Simulation summary

glassy InGaZnO4, O atom (bonded to 2 In, 1 Ga and 1 Zn; 3.07 Å from the defect) at interstitial H (charge +1; as a hydroxyl; nearest metals In at 2.5 Å, Ga at 2.6 Å, Ga at 2.7 Å, Zn at 2.7 Å and In at 3.0 Å) by HSE06 on r²SCAN geometries (remark: such values missed their lab check; a learned potential made the glass; the sign means little, as η is near 1) → ¹⁷O NMR quadrupolar coupling parameter C_Q 2.00 MHz